## initially bare AlN(10-10), after replacing 4.3 N per nm² by 3 F each, 0.93 nm² cell
r2SCAN+rVV10 results
remark: a rebuilt layer, which a real surface needn't reach
Bader charge before modification (mean), lifted surface Al bonded to 3 added F: 2.43 e
mean Bader charge of lifted surface Al bonded to 3 F from the added atoms, after modification: 2.59 e
d_avg of uncleaved aluminum–nitrogen back bonds before the surface is modified (surface Al subsequently raised and coordinated by 3 added F): 1.760 Å
average length of the remaining back bonds to N on the modified surface, for lifted surface Al binding 3 added F: 1.809 Å

## a-InGaZnO4 with interstitial H, -1 charge, hydroxyl H on an O linked to In at 2.23, 2.31, 2.34 Å, next O at 2.22 Å from H
r²SCAN results
remark: a learned potential made the glass; this method's wavenumbers just missed their lab check
harmonic vibrational frequency of the O-H stretch: 3562 1/cm
O–H bond distance: 0.977 Å
net Bader charge of H: 0.58 e

## amorphous SiO2 with 4.1 OH per nm², reaction OH* + MeSO3H → O3SMe* + H2O (MeSO3H = methanesulfonic acid), 1.45 nm² cell
HSE06-D3(BJ)//r2SCAN+rVV10 results
remark: r2SCAN+rVV10 missed its lab check on barriers; one patch of a glass that a learned potential made; the slab has a lower form
E_a from the adsorbed state: 0.75 eV
transition-state energy referenced to the reactants at infinite separation: -0.57 eV

## otherwise H-terminated 4H-SiC(000-1), reaction PH2* → PH* + H* (decomposition of an adsorbed fragment; the group's H moves to a surface C atom that is two bonds from its site) at two neighbouring top atoms (C-PH2 and bare C), surface cell area 0.98 nm²
r2SCAN+rVV10 results
Bader charge of the reacting C atom at the transition state: -2.30 e
Bader charge of the reacting P atom at the transition state: 1.05 e
Bader charge of the reacting H atom at the transition state: -0.04 e

## free pair of neutral scandium and technetium atoms, lowest electronic state found, unrestricted calculation
scalar-relativistic ωB97M-V results
remark: unlike r2SCAN's
difference between the numbers of majority- and minority-spin electrons at 0.4 Å: 2
difference between the numbers of majority- and minority-spin electrons at 1.6 Å: 0.00

## amorphous In-Ga-Zn-O (In:Ga:Zn = 1:4:1), O atom (bonded to 2 In and 2 Ga; 3.68 Å from the defect) at an O vacancy holding one H (charge -1; as H on metal; the missing O was bonded to 1 In and 2 Ga; nearest metals Ga at 1.4 Å, In at 1.9 Å, Ga at 2.1 Å, In at 3.4 Å and Ga at 3.5 Å)
r²SCAN results
remark: not checked against measurements; a learned potential made the glass; metals trap two of the electrons, and in HSE06 such forms are almost never as stable as charge +1; without the cell's charged background, about 0.2 eV higher per unit of positive charge; with the core hole its sign may differ
initial-state O 1s core-level binding energy shift relative to the O average in the defect-free film: 0.04 eV
O 1s binding energy shift in the initial-state approximation, relative to the same atom without the defect: -0.31 eV

## free-standing θ-Al2O3(100) slab (C2/m) with 6 cation layers, Miller indices referred to a 11.8 × 2.9 × 5.6 Å cell, under +2% biaxial strain, clean surfaces
r2SCAN+rVV10 results
remark: not checked against measurements; the k-mesh can miss a band edge
average bulk-based EA of the two surfaces: 1.62 eV

## nitrogen substituting for oxygen in amorphous indium gallium zinc oxide (In:Ga:Zn = 1:1:2), charge -1, as a nitride ion, with N bonded to Zn at 1.93 Å, Zn at 1.99 Å, In at 2.08 Å, In at 2.13 Å
r²SCAN results
remark: a learned potential made the glass
ω_max of the defect (harmonic, host fixed): 630 1/cm
Bader charge q_Bader of that N: -1.52 e

## O vacancy in the vicinity of the a-InGaZn4O7/a-Al2O3 interface, 2.2 Å deep in the a-InGaZn4O7 layer measured from interface 1, bonded to 4 Zn
r²SCAN results
remark: one site in one model; a lower structure may be missing; the same calculation in HSE06 missed its lab check
effective electron correlation energy, U_eff, of the defect in charge state +1: -0.54 eV

## Hf0.5Zr0.5O2 (Pca2₁) doped with Ge at 6.25% of the cation sublattice, (001) film, -1% biaxial strain, Hf15Zr15Ge2O64 SQS cell, single domain, axis 1 = long axis, axis 3 ∥ P (fluorite reference)
r2SCAN+rVV10 results
clamped-ion contribution to the piezoelectric constant e33: 0.61 C/m2
e33, ionic part: -2.08 C/m2
clamped-ion elastic stiffness constant c33: 455 GPa

## intermediate formed during Ge–Si scission of the SiGe model cluster Ge(OH)2F-SiH3 by aqueous HF, 3 further explicit waters, etchant at 1 mol/L, associative path; at this point: adduct
B3LYP-D4/C-PCM results
length of the Ge–Si bond to the leaving group: 2.389 Å

## CH3CH2CH2CH2(ads) on Si-terminated WSi2(112), tetragonal phase
rev-vdW-DF2 results
q_ads (Bader): -0.63 e
ΔΦ_ads at an area of 1.24 nm² per adsorbate: -0.24 eV
highest-frequency harmonic mode of the adsorbate: 3000 1/cm

## TaSi2 [P6222], Pd on Ta's site at the stacking fault on (0001), with a shift of 1/6[2-1-10]
r²SCAN results
palladium Bader net charge at the nearest site to the fault plane: -0.49 e
distance between palladium and its closest atom, for Pd on the site nearest the fault plane: 2.599 Å
QTAIM charge of Pd at a site remote from the fault: -0.50 e
Pd nearest-neighbour distance far from the fault plane: 2.607 Å
relaxation volume far from the fault: -0.7 Å³

## gas-phase dissociation RhCp(OH2)⁺ → Rh(OH2) + Cp⁺
ωB97M-V//ωB97X-D3(BJ) results
remark: not checked against measurements; a ground state's spin is unsure
ΔE of dissociation at 0 K: 5.76 eV

## HBr on fluorinated cubic bixbyite In2O3(111) with F_br at 3.4 nm⁻², molecular adsorbate, areal density 0.56 nm⁻²
r2SCAN+rVV10 results
remark: at best metastable, as a reacted form is lower in r2SCAN+rVV10
slab deformation energy: 0.04 eV
deformation energy of the adsorbate: 0.00 eV
ΔE_int of the deformed adsorbate and slab: -0.57 eV
E_ads,nl (nonlocal dispersion part of the adsorption energy): -0.17 eV
change in vibrational zero-point energy (ZPE) due to adsorption: 0.04 eV
largest harmonic wavenumber of the adsorbed species: 2569 1/cm

## single K atom on unsupported graphene with a six-carbon hole (one ring) functionalized with F, one per rim atom on all 6 rim atoms
r2SCAN+rVV10 results
remark: this method missed its lab check
depth of the deepest binding site below the free-atom energy (positive if bound): 1.81 eV
transition-state energy for penetration relative to the free atom: 0.19 eV
most favorable site energy measured from bulk potassium: -0.89 eV
transition-state energy of through-layer migration, bulk potassium as reference: 1.11 eV
energy at the global minimum site vs. adatom on the pristine sheet: -0.35 eV
energy of the penetration transition state referenced to the adatom on the pristine sheet: 1.65 eV

## pristine (-111) facet of m-HfO2, F atom (bonded to Hf of the surface) of reacted MoF6 (split into F5Mo (on Hf and O) and F (on Hf)), adsorbed at a surface density of 0.76 × 10¹⁴ per cm²
PBEsol ΔSCF on r2SCAN+rVV10 geometries results
remark: its lab check passed, but had no case like this; other products may be lower
F 1s core-level binding energy (CLBE, from the surface's pre-adsorption vacuum level, aligned to one measured peak): 689.11 eV

## Be-doped wurtzite ZnO with Be on 33.3% of cation sites, cell relaxed to zero stress, single Zn32Be16O48 SQS, all units switched together via the layered hexagonal phase
HSE06 on r2SCAN+rVV10 geometries results
remark: not checked against measurements
ferroelectric switching energy barrier: 203.3 meV per formula unit

## nickel interstitial in amorphous CaMgSi2O6, defect charge 0, ensemble average over cells
DD-PBE0 on r2SCAN geometries results
remark: not checked against measurements; a learned potential made the glass; an electronic state is unsure
energy barrier to migrate 10 Å from the most stable site: 2.05 eV

## the reaction Ti(CH3CH(CH3)O)4(g) + 2 SiH2I2(g) → TiSi2(s) + 4 CH3C(CH3)O(g) + 2 H2(g) + 4 HI(g)
ωB97M(2) with measured sublimation enthalpies and rev-vdW-DF2's formation energy of the solid results
remark: the same calculation in ωB97M-V missed its lab check
ΔH_298K for the reaction: 6.99 eV

## P21/c monoclinic phase of Hf0.5Zr0.5O2 with La dopants at 6.25% of cation sites and charge-neutralizing O vacancies at 1.56% of sites, +1% biaxial strain relative to the polar phase's (001) plane, lowest-energy orientation for this phase, one Hf15Zr15La2O63 SQS cell
r2SCAN+rVV10 results
Born effective charge Z* of La (average): 4.31 e
Born effective charge Z* of Hf (average): 5.15 e
Born effective charge Z* of Zr (average): 5.22 e
Born effective charge Z* of O (average): -2.61 e

## gas-phase dissociative electron attachment e⁻ + InMe2(O2CH) → InMe2⁻ + O2CH
PBE0-D3(BJ)//ωB97X-D3(BJ) results
remark: not checked against measurements
thermochemical threshold E_th(0 K): 3.31 eV

## free pair of neutral chlorine and tungsten atoms, minimum-energy electronic state among those found
scalar-relativistic r2SCAN results
energy separation of the two lowest-lying electronic configurations found at an internuclear distance of 0.9 Å: 0.61 eV
energy separation of the two lowest-lying electronic configurations found at an internuclear distance of 1 Å: 0.11 eV
energy separation of the two lowest-lying electronic configurations found at an internuclear distance of 1.1 Å: 0.47 eV
energy separation of the two lowest-lying electronic configurations found at an internuclear distance of 1.2 Å: 0.85 eV
energy separation of the two lowest-lying electronic configurations found at an internuclear distance of 1.3 Å: 0.41 eV
energy separation of the two lowest-lying electronic configurations found at an internuclear distance of 1.4 Å: 0.03 eV

## [Co(C2H4NO2)(H2O)4]2+ cation in aqueous media, octahedral, singlet, ligand bound by 1 amine N and 1 carboxyl O; ligand, in any protonation state: glycinate
B3LYP-D4/C-PCM with no outer waters results
r(Co–O_carboxyl): 1.858 Å
length of the bond between Co and the amine N of the ligand: 1.916 Å
d_min(Co–OH2): 1.925 Å
Co–H2O bond length (max): 1.965 Å

## pair of bare Mo(110) and, as its reference, amorphous SiO2 with 4.1 OH/nm², initial uptake of MoO2Cl2 after the inhibitor bis(dimethylamino)dimethylsilane (100 Pa; a layer with a one-molecule gap in each cell wherever it stays), at 10 Pa precursor
transition-state theory on optB88-vdW//r2SCAN+rVV10 (no better than guessing on published processes) results
remark: r2SCAN+rVV10 missed its lab check on sticking probabilities; first steps on ideal surfaces, not a film's selectivity; one patch of a glass that a learned potential made; the slab has a lower form; this approach missed its lab check on selectivity; uptake on Mo(110) is rough
decadic logarithm of the uptake rate ratio r(Mo(110))/r(SiO2) at 250 °C: 5.6

## Si–O bond cleavage in Si(OCH2CH3)3-OCH2CH3 via acid hydrolysis with H3O⁺ in water, associative pathway, 3 additional explicit waters, etchant concentration 1 mol/L
ωB97M-V/SMD//B3LYP-D4 results
remark: this method missed its lab check; probably too high, as the hydronium must stay beside the bond
ΔE‡_elec(gas) contribution to ΔG‡ (25 °C): -69.0 kJ/mol
continuum solvation contribution to the Gibbs energy of activation at 25 °C: 74.0 kJ/mol
ΔZPE‡ at 25 °C: 13.7 kJ/mol
thermal enthalpy contribution to ΔG‡ at 25 °C: -3.5 kJ/mol
entropy term (-TΔS) of the free energy barrier at 25 °C: 63.4 kJ/mol

## bare tungsten(110), inhibitor layer of butyltrihydroxysilane (bound by Si(nBu)(OH)3 → SiC4H11O3* + ½ H2), 1.48 nm² surface unit cell
optB88-vdW//r2SCAN+rVV10 results
remark: r2SCAN+rVV10 missed its lab check on layers' densities and losses; its electronic state is in doubt
areal density at saturation (limit: no sites left, or further molecules bound more than 1.6 eV less strongly than the first): 5.4 molecules per nm²

## gas-phase reaction GeH3(OSiMe3) → GeH3 + OSiMe3
PBE0-D3(BJ) results
length of the Ge-O bond to the dissociating ligand before dissociation: 1.764 Å
total Wiberg-Mayer bond index to the leaving ligand: 0.79
relaxed force constant of the dissociating bond: 390 N/m
Q_Bader(L), L = leaving ligand, reactant geometry: -0.65 e
D_e to unrelaxed fragments: 429 kJ/mol

## Si cluster model Si(SiH3)3-H undergoing Si-H oxidation by peroxyacetic acid in water, concerted oxidation with 3 additional explicit waters, etchant concentration 1 mol L⁻¹
ωB97M-V/SMD//B3LYP-D4 results
remark: this method missed its lab check; B3LYP-D4 and ωB97M-V disagree, so the saddle may be misplaced; probably too high, as this functional overestimates saddles with a long O-O bond
Gibbs free energy barrier at 25 °C (largest rise from the reactants or any preceding minimum): 144.4 kJ/mol
log10(k_Eyring/s⁻¹) per bond at 25 °C with 1 mol/L etchant: -12.5
decimal logarithm of the second-order Eyring rate coefficient per bond in dm³ mol⁻¹ s⁻¹ at 25 °C and infinite dilution: -12.5

## Al3Sc [Pm-3m], randomly placed interstitial N atoms, 5.8 per 100 lattice sites
PBEsol results
smallest nearest-neighbour separation between nitrogen atoms: 2.87 Å
d_min(N–Sc): 2.11 Å
d_min(N–Al): 1.97 Å
smallest nearest-neighbour separation between scandium atoms: 3.80 Å
d_min(Sc–Al): 2.76 Å
smallest nearest-neighbour separation between aluminum atoms: 2.80 Å

## SrZn5 [P6/mmm], r2SCAN structure
PBEsol + Boltzmann transport with a constant mean free path results
remark: the same calculation in r2SCAN missed its lab check
Hall carrier concentration n_H at 295 K (from the magnitude of the mean R_H): 5.79 ×10²² cm⁻³
Hall mobility at 295 K normalized to a 1 nm mean free path: 0.891 cm²/(V s)

## amorphous gallium-zinc oxide (1:1 Ga:Zn), Zn atom (neighbours O at 1.92, 1.93 and 2.00 Å; H at 1.67 Å; nearest metal Zn at 2.69 Å; 1.67 Å from the defect) at interstitial H (charge 0; as H on metal; nearest metals Zn at 1.7 Å, Zn at 1.9 Å, Ga at 3.1 Å, Zn at 3.4 Å and Ga at 3.6 Å)
LAK on r2SCAN geometries results
remark: a learned potential made the glass; the structure isn't a minimum in HSE06; this form is never the stable one in HSE06
s-like net spin within the atom's PAW radius: 0.008 electrons
on-site p spin magnetisation within the PAW radius: 0.029 electrons
d-orbital spin population in the atom's PAW sphere: 0.056 electrons